| Compound | System | Functional | Remark | Result |
|---|---|---|---|---|
| adsorbed Al atom (Al_ad) on free-standing monolayer 1T-SnSe2 | - | r2SCAN+rVV10 | - | ground-state charge for electron chemical potential at midgap 1 e |
| reaction Cu(iPr-amd)* → Cu* + iPr-amd* on Al-terminated θ-CuAl2(001) | iPr-amd: N,N'-diisopropylacetamidinate | harmonic transition-state theory on r2SCAN+rVV10//rev-vdW-DF2 | the same calculation in rev-vdW-DF2 missed its lab check on barriers; the surface itself rearranges; the saddle has no imaginary mode on a rigid slab | lg(k_rev/s⁻¹) at 300 °C, site-normalised, unit coverages 4.9 |
| polar o-ZrO2 with 18.8% of the cations replaced by Sb and 4.69% of the O sites left vacant as compensation | unstressed, one Zr26Sb6O61 special quasi-random structure, single-domain, long axis labelled 1, positive 3 along the polarization relative to the fluorite parent phase | LDA | not checked against measurements | effective piezoelectric coefficient d33,f of a clamped film along c -3.51 pm/V |
| the aqueous conversion of [Cu(C4H4O4)(H2O)5] (octahedral, doublet, ligand bound by 1 carboxyl O) to [Cu(C4H4O4)(H2O)2] (square planar, doublet, ligand bound by 2 carboxyl O) | balanced by liquid water; ligand, in any protonation state: succinate | PBE0-D3(BJ)/SMD//B3LYP-D4 with no outer waters | not checked against measurements | standard Gibbs energy change at 25 °C -7.1 kJ/mol |